Q: What does DFT-PBEsol give for BaGeP$_{2}$ (I-42d, No. 122)?
A: The formation enthalpy is -0.59 eV atom⁻¹.